B2GP-PLYP-D3(BJ)//ωB97X-D3(BJ) predicts that gas-phase negative ion formation via e⁻ + VBr4 → VBr3 + Br⁻ (remark: not checked against measurements; an electronic state is unsure) has a thermodynamic threshold (T = 0 K) of -0.18 eV.

HSE06 (relaxed in HSE06) predicts that oxygen interstitial in low-density a-InGaZnO4 with a density of 5.24 g cm⁻³ (at a site where it rests at charge 0 as a peroxide ion, with O bonded to Zn at 1.96 Å, Zn at 2.10 Å, In at 2.23 Å, and O bonded to Zn at 2.01 Å, In at 2.32 Å) (remark: a learned potential made the glass; not checked against measurements, and a related check on crystals missed; the RPA puts such levels lower in energy; one site in one model) has a (-2/0) thermodynamic transition level below the conduction band edge of 1.00 eV.

rev-vdW-DF2 predicts that aniline adsorbed on θ-TaN(0001), with a full layer of NH in the places of the next N (coverage 1.12 per nm², intact) (remark: not checked against measurements; an idealized termination) has an adsorbate binding energy Eb (more negative = stronger binding) of -0.50 eV.

harmonic transition-state theory on r2SCAN+rVV10//rev-vdW-DF2 gives the splitting of surface-bound CH3CH(CH)NCHCH into surface-bound CH3C(CH)NCHCH and one hydrogen adatom on the nickel/silicon-terminated (010) face of NiSi (b the shortest axis, c the longest) (remark: the same calculation in rev-vdW-DF2 missed its lab check on barriers) a base-10 logarithm of the forward reaction rate constant in s⁻¹ at 200 °C of 4.5, a base-10 logarithm of the forward reaction rate constant in s⁻¹ at 300 °C of 6.0, a base-10 logarithm of the forward reaction rate constant in s⁻¹ at 400 °C of 7.0 and a common logarithm of the rate constant of the back reaction in s⁻¹ per site, at 300 °C and unit coverages of 2.0.